| Compound | Space group | System | Method | Remark | Result |
|---|---|---|---|---|---|
| niobium phosphide | I41md, #109 | freestanding 0.66 nm thick membrane with (112) surface orientation, made, 6 atomic layers thick, different top and bottom surfaces, ordered adsorption of N (3.4 atoms/nm²) on the Nb-terminated top only, conduction along [11-1] at 300 K | PBEsol + non-self-consistent spin-orbit coupling on rescaled r2SCAN geometries | not checked against measurements; functionals differ widely on its moments; very sensitive to the Fermi level | ballistic conductance per width (Fermi level shifted by -0.2 eV) 1.83 G₀/nm; ballistic conductance per width (Fermi level shifted by -0.1 eV) 2.01 G₀/nm; ballistic conductance per width (Fermi level shifted by +0.1 eV) 2.30 G₀/nm; ballistic conductance per width (Fermi level shifted by +0.2 eV) 3.14 G₀/nm |
| Pt2Si | I4/mmm | free-standing 0.2 nm thick (112) film, 1 atomic layer, 300 K, current along [1-10] | PBEsol on rescaled r2SCAN geometries | not checked against measurements | ballistic conductance per width 3.03 G₀/nm; ballistic conductance per cross-sectional area 1.16 ×10¹⁵ S/m²; ratio to the bulk's ballistic conductance per area 2.13; ratio to the bulk's conductivity (at the same constant relaxation time) 2.15 |
| AuSn | P63/mmc | (10-10) surface, NiAs-type structure, 18.9 Å slab, cut between atomic planes 1.26 Å apart, with Sn outermost on both sides, reconstructed in a cell of 4.36 × 11.21 Å, for the outermost Sn atom | DFT-r2SCAN | - | Bader charge 0.56 e; shortest Sn-Au distance 2.848 Å |
| tungsten | Im-3m, #229 | W-site V impurity at the mixed dislocation (b = 1/2⟨111⟩, character angle 71°), slip vector 1/2⟨111⟩ on (110), line sense along ⟨111⟩, one defect per 8.2 Å of dislocation length | r2SCAN on PBEsol geometries | this method missed its lab check | binding energy to the dislocation (positive if they attract) 0.43 eV |
| inverse spinel zinc orthostannate | P4122, #91 | nitrogen interstitial (N_{i}), each chemical potential set to the energy per atom of the pure element | DFT-HSE06 | a lower state may be missing; not checked against measurements | formation energy with Fermi level in mid gap 4.00 eV; most stable charge with Fermi level in mid gap 1 e; formation energy with Fermi level at valence band top (charge +3) -0.29 eV; formation energy with Fermi level at valence band top (charge +2) 0.78 eV; formation energy with Fermi level at valence band top (charge +1) 2.35 eV; formation energy with Fermi level at valence band top (charge 0) 4.61 eV |
| reactant complex of the gas-phase protolysis Ru(acac)2(CO)2 + N2H4 → Ru(NH2NH)(acac)(CO)2 + Hacac | - | singlet; Hacac: acetylacetone (enol), acac: acetylacetonate | ωB97X-D3(BJ) | - | Ru-O distance (bond that the reaction breaks) 2.08 Å; Ru-O Mayer bond order (bond that the reaction breaks) 0.43; H-N distance (bond that the reaction breaks) 1.03 Å; H-N Mayer bond order (bond that the reaction breaks) 0.93; Ru-N distance (bond that the reaction forms) 2.09 Å; Ru-N Mayer bond order (bond that the reaction forms) 0.70 |
| the reaction SiCl2I* → SiCl2* + I* on Si-terminated Mo5Si3(110) | - | - | optB88-vdW//rev-vdW-DF2 | not checked against measurements | reaction energy (each species adsorbed separately) -1.19 eV |
| zirconium nitride | Fm-3m, #225 | compression ∥ [100], all other σij = 0 | RPBE | - | true compressive stress (at 0.8% compressive strain) 3.72 GPa; true compressive stress (at 2% compressive strain) 10.1 GPa; true compressive stress (at 4% compressive strain) 23.0 GPa; true compressive stress (at 6% compressive strain) 39.4 GPa; true compressive stress (at 8% compressive strain) 59.1 GPa; true compressive stress (at 10% compressive strain) 82.9 GPa |
| extra hydrogen atom in an interstitial position near the SiO2/SiC(1-100) boundary (4H polytype) | - | within amorphous SiO2, 1.8 Å off interface 2, attached to 1 O in charge state q = +1, to 1 O in charge state q = -1 | HISS | one site in one model; involves a charge that breaks a bond of the interface's own; the H stays a proton, with its electrons on the stack's own atoms; the same calculation in HSE06 missed its lab check | effective correlation energy U (charge 0) 0.86 eV |
| palladium silicide | P-62m, #189 | interstitial tungsten diffusion | DFT-r2SCAN | not checked against measurements; a lower, disordered structure isn't counted; the whole cell distorts, so it may depend on the cell's size | migration barrier (within the (001) plane) 2.08 eV; migration barrier (in all three dimensions) 2.37 eV; solution energy at the highest saddle (against bulk W) 4.82 eV |
| CH3N(CH3)CH2CHN(CH3)CH3* → CH3N(CH3)CH2CH* + N(CH3)2* on Al-terminated NiAl(100) | - | - | harmonic transition-state theory on r2SCAN+rVV10//rev-vdW-DF2 | the same calculation in rev-vdW-DF2 missed its lab check on barriers | log10 of the forward rate constant in s⁻¹ (200 °C) 5.5; log10 of the forward rate constant in s⁻¹ (300 °C) 7.0; log10 of the forward rate constant in s⁻¹ (400 °C) 8.0; log10 of the backward rate constant in s⁻¹ (300 °C, per site at unit coverages) -7.6 |
| single interstitial Mo atom in a-Al3O3N | - | charge +4, Fermi level at the gap centre, ⟨lowest-energy site⟩ averaged over the simulation cells | PBEsol on r2SCAN geometries | not checked against measurements; a learned potential made the glass; the glass settled further in some cells | solution energy (against bulk Mo) 4.86 eV; solution energy (against a free Mo atom) -2.26 eV |
| amorphous SiO2 with an amorphous Al2O3 overlayer | - | Si atom (bonded to 3 O at 1.55 to 1.58 Å; 2.5 Å from the defect's centre; 5.9 Å into the amorphous SiO2 from the other interface) at an O vacancy (charge +2; 5.9 Å into the amorphous SiO2 from the interface) in a stack | DFT-HSE06 | one small model of the interface | intrinsic-atomic-orbital (IAO) charge of Si (ground state) 1.91 e |
| Ir growth on Ir(100) by thermal ALD with sequential exposures to Ir(hexafluoroacetylacetonate)(CO)2 and HCOOH | - | doses: 10 Pa for 2 s then 100 Pa for 10 s, with 5 s purges, hfac: hexafluoroacetylacetonate | a mean-field microkinetic model on RPBE//rev-vdW-DF2 (worse than guessing on published processes) | this model missed its lab check; the model has no sink for the precursor's carbon, so any that stays limits growth; no growth of Ir, with solid C favoured; that may be false, as this functional puts deposition too far uphill | net Ir growth per cycle (100 °C) 0.00 atoms/nm²; net Ir growth per cycle (200 °C) 0.00 atoms/nm²; net Ir growth per cycle (300 °C) 0.00 atoms/nm² |
| α-Al2O3 | R-3c | Zn on Al's site next to a vacancy of Al, charge -1, spin 3/2, about C1 symmetry, nucleus: O with 3 Al at 1.82 to 2.01 Å and 1 Zn at 2.13 Å, 5.6 Å from the atom with the most spin | DFT-HSE06 | the ground state is unsure | net p spin on the atom (in its PAW sphere) 0.088 electrons |
| 4H-silicon carbide | - | fluorine–sulfur complex (F_{i}–S_{C}), 4H polytype, charge 0, Cs symmetry, atom: the defect's F, with 3 Si, 1 S and 4 C as neighbours | HSE06 at r2SCAN's lattice | - | single-atom (Einstein) wavenumber (stiffest axis, with all other atoms held) 460 cm-1 |